Calculated properties

rev-vdW-DF2 gives RuO3(OH)(a) → RuO3(a) + OH(a) on the ruthenium (10-15) surface (remark: this method missed its lab check) an activation barrier from the adsorbed reactant of 0.28 eV.
r2SCAN+rVV10 gives the band of the rock of CH3 bonded to Si (mixed with the motion of the slab's own bonds; antisymmetric Si-C stretch of CH3 bonded to Si; the 3rd highest in wavenumber of 3 such; one mode per cell) at the reacting site after the step O-H* + O-SiMe2(NMe2)* → (O)2SiMe2* + HNMe2 (earlier: SiMe2(NMe2)2 binds at O-H and loses NMe2 as HNMe2) on amorphous SiO2 with a surface OH density of 4.1 nm⁻² (1.5 nm² supercell) (remark: not checked against measurements; one small patch, and a learned potential made the glass; the product may have lower forms; less sure, as it couples to atoms that were held) an infrared intensity (per cell, field normal to the surface) of 0.1 km/mol.